Calculated properties

In3AuTe5 (space group C222, #21) | r2SCAN+rVV10 | lattice thermal conductivity along a at 300 K by the Boltzmann equation in r2SCAN: 0.34 W/(m K) | lattice thermal conductivity along b at 300 K by the Boltzmann equation in r2SCAN: 0.41 W/(m K) | lattice thermal conductivity along c at 300 K by the Boltzmann equation in r2SCAN: 0.43 W/(m K) | free path beyond which half of the heat is carried at 300 K by the Boltzmann equation in r2SCAN: 7.3 nm | mean lattice thermal conductivity with one isotope of each element at 300 K by the Boltzmann equation in r2SCAN: 0.39 W/(m K) | share of the heat-carrying phonons' scattering that is by four-phonon collisions at 300 K by the Boltzmann equation in r2SCAN: 28.0 %
SnZnCs2Te4 (space group Cc, #9) | r2SCAN+rVV10 | lattice thermal conductivity along a at 300 K by the Boltzmann equation in r2SCAN: 0.28 W/(m K) | lattice thermal conductivity along b at 300 K by the Boltzmann equation in r2SCAN: 0.28 W/(m K) | lattice thermal conductivity along c at 300 K by the Boltzmann equation in r2SCAN: 0.19 W/(m K) | free path beyond which half of the heat is carried at 300 K by the Boltzmann equation in r2SCAN: 10.7 nm | mean lattice thermal conductivity with one isotope of each element at 300 K by the Boltzmann equation in r2SCAN: 0.25 W/(m K) | share of the heat-carrying phonons' scattering that is by four-phonon collisions at 300 K by the Boltzmann equation in r2SCAN: 24.1 %
CuBe2GaSe4 (space group I-42m) | r²SCAN | lattice thermal conductivity along a at 300 K by the Boltzmann equation in r2SCAN: 17.82 W/(m K) | lattice thermal conductivity along b at 300 K by the Boltzmann equation in r2SCAN: 17.82 W/(m K) | lattice thermal conductivity along c at 300 K by the Boltzmann equation in r2SCAN: 15.25 W/(m K) | free path beyond which half of the heat is carried at 300 K by the Boltzmann equation in r2SCAN: 177.7 nm | mean lattice thermal conductivity with one isotope of each element at 300 K by the Boltzmann equation in r2SCAN: 17.69 W/(m K) | share of the heat-carrying phonons' scattering that is by four-phonon collisions at 300 K by the Boltzmann equation in r2SCAN: 9.3 %
BeSe (space group P63mc, #186) | r²SCAN | lattice thermal conductivity along a at 300 K by the Boltzmann equation in r2SCAN: 79.91 W/(m K) | lattice thermal conductivity along b at 300 K by the Boltzmann equation in r2SCAN: 79.91 W/(m K) | lattice thermal conductivity along c at 300 K by the Boltzmann equation in r2SCAN: 63.67 W/(m K) | free path beyond which half of the heat is carried at 300 K by the Boltzmann equation in r2SCAN: 117.5 nm | mean lattice thermal conductivity with one isotope of each element at 300 K by the Boltzmann equation in r2SCAN: 167.44 W/(m K) | share of the heat-carrying phonons' scattering that is by four-phonon collisions at 300 K by the Boltzmann equation in r2SCAN: 7.1 %